First-principles data

We ran r2SCAN+rVV10 on Ti(NMe2)4 adsorbed on bare Si0.5Ge0.5(100), with buckled dimers (p(2×2)) (molecular adsorption, coverage 0.82 nm⁻²) (remark: partly dissociated, with a bond stretched by over 18%; one random arrangement of the alloy) and found that its shortest bond from adsorbate Ti to surface Ge is 2.96 Å, its shortest bond from adsorbate N to surface Si is 1.85 Å, its largest change in Ti-N bond length on adsorption is 0.363 Å, its largest change in C-N bond length on adsorption is 0.040 Å and its largest change in C-H bond length on adsorption is -0.010 Å.